Computed values

PBEsol run on a 4-atom Pd cluster on a free monolayer of MoS2, with one top S in 16 missing, lowest form found, unreacted with the surface (remark: the same calculation in r2SCAN+rVV10 missed its lab check; the flat form isn't level) finished: energy per atom relative to the bulk metal = 0.99 eV, binding energy per atom against free atoms (positive if bound) = 3.45 eV
PBEsol run on adsorbed Mg3 cluster on an α-cristobalite SiO2(101) slab with areal densities of 2.4 nm⁻² for OSi(CH3)3 and 2.4 nm⁻² for OH, most stable configuration found, no reaction with the surface (remark: the same calculation in r2SCAN+rVV10 missed its lab check; may include a change of the surface itself; an atom lies within the surface) finished: energy per atom relative to the bulk metal = 1.35 eV, binding energy per atom against free atoms (positive if bound) = 0.36 eV
PBEsol run on 2-atom Co cluster on β-Si3N4(10-10) with 4.5 NH2 and 4.5 NH per nm², most stable configuration found, no reaction with the surface (remark: the same calculation in r2SCAN+rVV10 missed its lab check; an atom lies within the surface) finished: energy per atom relative to the bulk metal = 3.24 eV, binding energy per atom against free atoms (positive if bound) = 2.58 eV